crystal, system, method, remark, result
a-InGaZnO (In:Ga:Zn = 2:3:1), "O atom (bonded to 2 In, 1 Ga and 1 Zn; 3.59 Å from the defect) at interstitial H (charge -1; as a hydroxyl; nearest metals Ga at 2.6 Å, Ga at 2.6 Å, Ga at 2.8 Å, Ga at 3.4 Å and Zn at 3.4 Å)", LAK on r2SCAN geometries, "such values missed their lab check; a learned potential made the glass; it may ionize in a larger cell; metals trap two of the electrons, and in HSE06 such forms are almost never as stable as charge +1", quadrupole coupling C_Q of ¹⁷O -2.54 MHz
a-InGaZnO (In:Ga:Zn = 3:2:1), "O atom (bonded to 2 In and 1 Ga at 1.81 to 2.23 Å), non-defective cell, melt-quench realization 3", DFT (r2SCAN), such values missed their lab check; a learned potential made the glass, quadrupole coupling C_Q of ¹⁷O 4.05 MHz; field-gradient asymmetry η 0.79